Cs2MgGe4 in Cmcm; r²SCAN; calculated density: 3.75 g/cm^3; decomposition energy (negative if stable): 55 meV atom⁻¹; cohesion energy: 2.88 eV/atom
Li2Ni2Mo3O12 in C2/c; r²SCAN+U; calculated density: 4.45 g/cm^3; decomposition energy (negative if stable): 66 meV atom⁻¹ [experimental value: Li2Ni2Mo3O12 (Pnma): density = 4.36 g/cm³ (single crystal)]